Calculated properties

- Ba4MnCuSi6 (#42): hybrid DFT (HSE06) (remark: not the ground state) E_form -0.41 eV per atom
- Nb3CN2 (#189): N12 (remark: doubtful: it includes the strain energy of another functional's geometry) E_form -0.84 eV per atom
- Hf2FeNi6 (#12): OFR2 (remark: doubtful: it includes the strain energy of another functional's geometry) E_form -0.41 eV per atom
- BeGeSb2 (#122): PET-OMat-S (machine-learned potential) E_form 0.04 eV per atom
- HfNb4MoN6 (#146): vdW-DF2 (remark: doubtful: it includes the strain energy of another functional's geometry) E_form -0.99 eV per atom
- BaSr2Sc2O6 (#139): hybrid DFT (HSE06) E_form -3.16 eV per atom
- TlGeVCl6 (#149): PET-OMat-S (machine-learned potential) E_form -1.24 eV per atom
- ScNi2Sb (#194): hybrid DFT (HSE06) (remark: doubtful: it includes the strain energy of another functional's geometry) E_form -0.69 eV per atom